We ran LDA on P_Se in SiSe2 (C2/c) (1 in 24) and found that its calculated largest spacing between adjacent energy levels near the Fermi level is 1.134 eV and its calculated ε(lowest unoccupied) − ε(highest occupied) is 0.125 eV. In experiments on undoped SiSe2 (phase not stated), the band gap is 2.4 eV.
When the (11-20) surface of ZrTiVN3 (P3m1) (6.1 Å film) is calculated with GGA-PBE, the work function is 2.8 eV.
We ran GGA-PBE on ThCr2Si2-type SrCo2P2(1 0 1) surface (3.5 Å film) and found that its maximum site-projected spin moment is 0.682 Bohr magnetons.
When WTe2 (R3m) is calculated with rVV10, the lattice constant a is 3.602 Å, the c lattice constant is 21.44 Å, the crystallographic density Dx is 9.081 g/cc, the average distance from each atom to its closest neighbor is 2.768 Å and the mean interlayer distance is 7.146 Å. Experimentally, WTe2 (Pmn21) has a density of 9.4 g/cm³.
We ran HSEsol on AlGaMgO4(11-20) surface (R3m) (6.3 Å film) and found that its conduction band minimum below the vacuum level is 3.3 eV.
When the (100) surface of PtPdSi2 (Pmn21) (7.1 Å film) is calculated with r²SCAN, the DOS within ~0.4 eV of EF is 0.388 states/eV per atom.
When Mg4SeSTe2 (Pm) is calculated with GGA-PBEsol (remark: doubtful), the direction-averaged hole mass mh (harmonic mean) is 0.498 m0.
We ran GGA-PBE on YInGa3Al3N8 (Pm) and found that its calculated energy gap is 2.0 eV.
We ran GGA-PBEsol on Si2GeN4 (Imma) (remark: doubtful) and found that its enthalpy of formation is -0.7 eV atom⁻¹.
When In substituting for Ge (site 1 of 2) in HfZrGe2O8 (C2) (1 in 4) is calculated with GGA-PBEsol (remark: doubtful: it relaxed to a cell whose proportions differ from the given one's by over 8%), the total spin moment per cell is 1 Bohr magnetons and the maximum site-projected spin moment is 0.086 Bohr magnetons.
When a sheet of MnGaAlSe4 (R3m) (2 layers) is calculated with PBE+D3(BJ), the average distance from each atom to its closest neighbor is 2.438 Å, the vertical height h between the lowest and highest atoms is 22.59 Å and the mean interlayer distance is 12.80 Å.
We ran GGA-PBEsol on Cd_Ag in AgNO3 (R3c) (25% Cd) and found that its lattice constant a is 4.987 Å, its c lattice constant is 17.60 Å, its average distance from the impurity site to the 6 nearest atoms is 2.346 Å and its volume change per atom is -0.551 %.